Simulation summary

formula & case & functional & remark & result \\
\hline
one Cu atom on free-standing monolayer 1T-HfS2 with one S vacancy in the upper face & where it lands from above & r2SCAN+rVV10 & this method missed its lab check & height above the sheet's mid-plane 1.57 Å \\
1H-NbS₂ monolayer, free-standing, with one top-side S point vacancy and one Rh atom & in its adsorbed configuration, reached from the upper face & rev-vdW-DF2 & the same calculation in r2SCAN+rVV10 missed its lab check & height above the sheet's mid-plane 1.57 Å \\
one Mn atom on suspended single-layer 1H-MoSe₂ with a vacancy cluster of one Mo plus three nearest-neighbour Se atoms, cut from the top face & in its adsorbed configuration, reached from the upper face & r2SCAN+rVV10 & this method missed its lab check & height above the sheet's mid-plane -0.11 Å \\
one potassium atom on an unsupported GaSe monolayer with one selenium vacancy on the upper side & TS for passing through the sheet & r2SCAN+rVV10 & - & height above the sheet's mid-plane -2.61 Å; Bader charge of K 0.78 e; Hirshfeld moment of K 0.03 μB; net spin moment 1 μB; shortest K-Se distance 2.85 Å; deformation energy of the sheet 4.54 eV \\
W adatom on free-standing 1L 1H-WS₂ with one top-face S atom exchanged for O & adsorption site on approach from below & r2SCAN+rVV10 & this method missed its lab check & height above the sheet's mid-plane -2.70 Å \\
Re single atom + V_Se(top) in free-standing 1T-PtSe₂ monolayer & TS for passing through the sheet & r2SCAN+rVV10 & - & height above the sheet's mid-plane 1.07 Å; Bader charge of Re 0.90 e; Hirshfeld moment of Re 2.70 μB; net spin moment 3 μB; shortest Re-Pt distance 2.44 Å; shortest Re-Se distance 2.70 Å \\
Na adatom on free-standing 1L 1H-MoTe₂ with one top-face Te atom exchanged for O & adsorption site on approach from below & r2SCAN+rVV10 & this method missed its lab check & height above the sheet's mid-plane -4.02 Å \\
Mg single atom + V_S(top) in free-standing 1T-TiS₂ monolayer & adsorption site on approach from below & r2SCAN+rVV10 & this method missed its lab check & height above the sheet's mid-plane -2.53 Å \\
one Li atom on free-standing monolayer 1T-PtSe2 with one Se vacancy in the upper face & at the transition state for passing through & r2SCAN+rVV10 & - & height above the sheet's mid-plane -0.53 Å; Bader charge of Li 0.84 e; Hirshfeld moment of Li 0.01 μB; net spin moment 1 μB; shortest Li-Pt distance 2.31 Å; shortest Li-Se distance 2.35 Å \\
one Sn atom on free-standing monolayer 1H-MoSe2 with one Se vacancy in the upper face & at the transition state for passing through & r2SCAN+rVV10 & - & height above the sheet's mid-plane 0.87 Å; Bader charge of Sn 0.37 e; Hirshfeld moment of Sn 0.08 μB; net spin moment 0 μB; shortest Sn-Mo distance 2.56 Å; shortest Sn-Se distance 2.73 Å \\
Y single atom + V_S(top) in free-standing 1T-SnS₂ monolayer & TS for passing through the sheet & r2SCAN+rVV10 & - & height above the sheet's mid-plane -2.77 Å; Bader charge of Y 1.94 e; Hirshfeld moment of Y 0.03 μB; net spin moment 1 μB; shortest Y-S distance 2.53 Å; shortest Y-Sn distance 3.13 Å \\
1H-MoSe₂ monolayer, free-standing, with one top-side Se point vacancy and one Al atom & TS for passing through the sheet & r2SCAN+rVV10 & - & height above the sheet's mid-plane 0.11 Å; Bader charge of Al 2.07 e; Hirshfeld moment of Al 0.00 μB; net spin moment 1 μB; shortest Al-Se distance 2.33 Å; shortest Al-Mo distance 2.46 Å \\